Crystal  Space group  Case  Method  Remark  Result
CuAl  C2/m  jump of one host Al atom into a neighboring Al vacancy, 2.9 Å jump with fractional vector 0.25, 0, 0.01, from the 4i Al site whose nearest neighbor is Cu at 2.50 Å to an equivalent one, cell with β = 125°  r²SCAN  not checked against measurements  migration energy E$_m$ 0.78 eV
m-HfO$_2$  -  H–N complex (H$_{i}$–N$_{i}$), overall spin moment 0 μB when the defect charge is 0, 1 μB when it is -1  DD-r2SCAN  one charge is never the lowest (negative U)  mass-weighted atomic displacement between the relaxed 0 and -1 charge states 3.98 amu^½ Å; peak atomic displacement for the 0/-1 charge-state pair 0.45 Å
β-Si$_3$N$_4$  P6$_3$/m  O interstitial (O$_{i}$), charge state 0, defect concentration 1×10²⁰ cm⁻³, orientational average  r2SCAN + T-matrix and Boltzmann transport  this method missed its lab check; this method makes the pure crystal's conductivity far too high  phonon thermal conductivity at 300 K including only the defect's force-constant perturbation and not its mass 161 W/mK
gaseous Ta(NEt)F3⁺  -  doublet, cation of: (ethylimido)trifluorotantalum  ωB97X-D3(BJ)  -  zero-point energy 2.044 eV
adsorbate-free W (110) facet  -  O atom (in CO; bonded to C) of reacted Mo(CO)6 (split into C5MoO5 (on W) and CO (on W)), adsorbed at an areal density of 0.88/nm²  PBEsol ΔSCF on r2SCAN+rVV10 geometries  not checked against measurements; other products may be lower  O 1s XPS chemical shift (work function of the adsorbate-free surface added) from O bound to C in gas-phase molybdenum hexacarbonyl -3.82 eV
gas-phase dissociation ZrCl2(OiPr)⁺ → ZrCl2⁺ + OiPr  -  -  ωB97M-V//ωB97X-D3(BJ)  not checked against measurements  dissociation energy at 0 K 5.53 eV
O interstitial in 4:2:3 (In:Ga:Zn) amorphous In-Ga-Zn oxide  -  at a site where it rests at charge 0 as a peroxide ion, with O bonded to Zn at 1.91 Å, Zn at 2.05 Å, and O bonded to In at 2.13 Å, In at 2.28 Å, In at 2.52 Å, Fermi level at the conduction band minimum, against ½O2  HISS  a learned potential made the glass; not checked against measurements, and a related check on crystals missed; one site in one model  charged-state formation energy (q = 0) 0.46 eV; charged-state formation energy (q = -2) -0.44 eV
polar orthorhombic (Pca21) ZrO2 with Gd on 6.25% of the cation sites, Si on 3.12% of the cation sites and compensating vacancies on 1.56% of the O sites  -  stress-free, one quasi-random Zr29Gd2SiO63 cell, uniform polarization reversal with oxygen crossing the cation planes, through Pbcm  r2SCAN+rVV10  4f levels left out  V‡ per cation site 33.37 Å^3; computed bandgap energy (at the transition state) 3.92 eV
aluminum nitride AlN  -  Al-site C (C$_{Al}$), global-minimum configuration found for each charge state  HSE06  not checked against measurements  defect level E(0/-1) − E$_v$, hydrostatic strain with ΔV/V₀ = +1.5% 3.994 eV; thermodynamic transition level ε(0/-1) relative to the valence band maximum under +2% biaxial strain in the (001) plane 3.863 eV; Fermi level above E$_V$ at which the stable charge state changes between 0 and -1, for the lowest-energy defect orientation at -1% strain under uniaxial stress along [100] 4.038 eV; Fermi level above E$_V$ at which the stable charge state changes between 0 and -1, for the lowest-energy defect orientation at +1% strain under uniaxial stress along [100] 3.983 eV
acetic acid adsorbed on hydroxylated α-Al2O3(0001), with 15.3 bridging OH per nm²  -  0.73 intact molecules per nm²  r2SCAN+rVV10  -  net Bader charge of the adsorbate -0.06 e; VL shift upon adsorption -0.01 eV
reaction 3 Al(C2H5)3(g) + IrF6(g) → IrAl(s) + 2 AlF3(g) + 9 C2H4(g) + 9/2 H2(g)  -  -  r2SCAN+rVV10//rev-vdW-DF2  this method missed its lab check, putting depositions too far uphill  ZPE-uncorrected reaction energy (electronic energies only) -6.62 eV; Gibbs free energy of reaction at 200 °C and 1 bar partial pressure of each gas -15.09 eV; Gibbs free energy of reaction at 300 °C and 1 bar partial pressure of each gas -16.58 eV; Gibbs free energy of reaction at 400 °C and 1 bar partial pressure of each gas -18.07 eV
amorphous In-Zn-O with In:Zn = 5:1  -  O atom (bonded to 4 In; 3.42 Å from the defect) at an O vacancy (charge 0; the missing O was bonded to 3 In; nearest metals In at 1.9 Å, In at 2.5 Å, In at 2.5 Å, In at 3.1 Å and In at 3.3 Å)  r²SCAN  not checked against measurements; a learned potential made the glass; it may ionize in a larger cell; with the core hole its sign may differ  O 1s BE shift (initial state only) vs. mean O BE of the defect-free film 0.33 eV; O 1s BE shift (initial state only, same atom, defective minus pristine) -0.06 eV